Simulation summary

dehydrated amorphous SiO2 with strained, exposed Si sites and 1.4 free OH/nm², surface O atom (bonded to H and Si, and to Zr of the adsorbate; 0.3 Å below the adsorbate-free surface's top heavy atom) beside intact adsorbed ZrCl4, coverage 0.69 per nm² by PBEsol ΔSCF on r2SCAN+rVV10 geometries (remark: its lab check passed, but had no case like this; one small patch, and a learned potential made the glass; the surface is metastable, as it has a lower form; at best metastable, as a reacted form is lower) -> O 1s core-electron binding energy (CEBE) from the adsorbate-free substrate's vacuum level on a scale anchored to one measured line 539.37 eV, ΔEB(O 1s) relative to the substrate line 1.20 eV